Simulation summary

formula & space group & system & theory & solution energy of Na on the Cu site [eV] & Cu-site substitutional solution enthalpy of Na at solute saturation [eV] & relaxation volume of Na on the Cu site [Å³] & solute–vacancy binding energy of Na substituting for Cu [eV] \\
\hline
Cu3Sn & P63/mmc, hexagonal & Na as a dilute alloying solute & r²SCAN & 0.87 & 1.46 & 9.1 & 0.31 \\